At the r²SCAN+rVV10 level, triclinic C10H15As5Cu2FeI2 (#2) shows a cell volume per atom of 13.6 Å³/atom.

At the r²SCAN+rVV10 level, monoclinic MgMnTe4 (#14) shows a cell volume per atom of 28.3 Å³/atom.

At the r²SCAN+U level, RbPuCl6 (P-31c) shows a cell volume per atom of 34.0 Å³/atom.

According to r2SCAN, hexagonal BaAg2Al3 (#191) has a cell volume per atom of 21.5 Å³/atom.